CaAuZn3 (I4mm); DFT (PBEsol); enthalpy of formation -0.36 eV atom⁻¹
Ti2InSi (P4/mmm); PET-OMAD-S (machine-learned potential); enthalpy of formation -0.44 eV atom⁻¹
Zr3Si3N8 (R3); AM05 (remark: doubtful: it includes the strain energy of another functional's geometry); enthalpy of formation -1.11 eV atom⁻¹
HgBiP (R3m); DFT-LDA; enthalpy of formation 0.20 eV atom⁻¹
Ca1 Ga2 O6 Si1 (Cc); hybrid DFT (HSE06); enthalpy of formation -2.54 eV atom⁻¹
C24H15F6O8NS8 (P-1); rVV10; enthalpy of formation -0.31 eV atom⁻¹
C1 N2 O2 Y2 (P63/mmc); hybrid DFT (HSE06); enthalpy of formation -2.34 eV atom⁻¹
W2CoAl3 (R-3m); SevenNet-0 (machine-learned potential); enthalpy of formation -0.29 eV atom⁻¹
Ca4ZnCd (P4/nmm); DFT (r2SCAN) (remark: doubtful: it includes the strain energy of another functional's geometry); enthalpy of formation -0.21 eV atom⁻¹
HfMn2Ga4 (Immm); hybrid DFT (HSE06) (remark: doubtful); enthalpy of formation -0.20 eV atom⁻¹
BaPdPb3 (I4mm); DFT (r2SCAN); enthalpy of formation -0.58 eV atom⁻¹
Sb4 Se3 (R-3m); DFT-LDA (remark: doubtful: it includes the strain energy of another functional's geometry); enthalpy of formation -0.18 eV atom⁻¹
MoTiSn2Se8 (C2/m); DFT (r2SCAN); enthalpy of formation -0.58 eV atom⁻¹
Fe1 Mg1 Pd1 Pt1 (Pmma), Pmma ordered phase, 75% dissimilar pairs; PET-OMat-S (machine-learned potential); enthalpy of formation -0.42 eV atom⁻¹
TaPt6Sn (P4/mmm); DFT (r2SCAN); enthalpy of formation -0.55 eV atom⁻¹
Ca2Co2NiGe2 (Pmma); DFT (PBE); enthalpy of formation -0.37 eV atom⁻¹
Al1 Hg1 Sc1 Se2 Te2 (C2); WC (remark: doubtful: it includes the strain energy of another functional's geometry); enthalpy of formation -0.69 eV atom⁻¹
Ag5 Ni1 (Cmmm); DFT-LDA (remark: doubtful: it includes the strain energy of another functional's geometry); enthalpy of formation 0.16 eV atom⁻¹
Ba1 La1 Mg1 Sr1 Te4 (P2/m); DFT (PBEsol); enthalpy of formation -1.43 eV atom⁻¹
Fe2 Mn1 Pt1 (Fm-3m); RPA@PBEsol (remark: doubtful: it includes the strain energy of another functional's geometry); enthalpy of formation -0.12 eV atom⁻¹
S3 Sn1 Sr2 (C2/c); SevenNet-l3i5 (machine-learned potential); enthalpy of formation -1.55 eV atom⁻¹
Na2MnSnSe4 (I-4); PET-OMat-S+D3(BJ) (machine-learned potential) (remark: doubtful: it relaxed to a cell whose proportions differ from the given one's by over 8%); enthalpy of formation -0.71 eV atom⁻¹
In2SbAsS6Se2 (P1); DFT (r2SCAN); enthalpy of formation -0.33 eV atom⁻¹
Cd1 Li2 Si1 Te4 (I-42m); DFT (PBEsol); enthalpy of formation -0.47 eV atom⁻¹
YGe (F-43m); vdW-DF3-opt1; enthalpy of formation 0.09 eV atom⁻¹
Cu2 In3 O6 Ti1 (C2/m); hybrid DFT (HSE06) (remark: doubtful); enthalpy of formation -1.28 eV atom⁻¹
Al3 Ga1 Ir4 Rh4 Zn4 (P-42m); DFT (PBEsol); enthalpy of formation -0.63 eV atom⁻¹
SrCa3Rh2Ag2N2 (Fmmm); SevenNet-0 (machine-learned potential); enthalpy of formation -0.46 eV atom⁻¹
C1 Ge5 Si10 (P3m1); SCAN (remark: doubtful: it includes the strain energy of another functional's geometry); enthalpy of formation 0.17 eV atom⁻¹
S5 Se3 Ta4 (R3m); rev-vdW-DF2 (remark: doubtful: it includes the strain energy of another functional's geometry); enthalpy of formation -1.10 eV atom⁻¹
CaAlBr6 (Fm-3m); r2SCAN-L; enthalpy of formation -1.33 eV atom⁻¹
Cd1 O2 Sr1 (P4/mmm); hybrid DFT (HSE06) (remark: doubtful: it includes the strain energy of another functional's geometry); enthalpy of formation -1.88 eV atom⁻¹